Computed values

Compound, System, Functional, Remark, O K-edge XAS peak cross-section (1st of 3 peaks) [Mb], Oxygen K-edge photoabsorption cross section at peak 2 of 3 [Mb], "σ_peak (O K-edge XAS, peak 3 of 3) [Mb]"
amorphous InGaZnO4 (cooled at 270 K/ps), "O atom (neighbours Ga at 1.83 Å (which has 4 O), Zn at 2.07 Å (4 O), In at 2.19 Å (5 O), In at 2.40 Å (6 O)), defect-free, quenched sample 2, rearranged to a lower form, 1 eV broadening, energy scale calibrated to ZnO's measured peak", r2SCAN with half a core hole, not checked against measurements; a learned potential made the glass, 1.09, 1.01, 1.00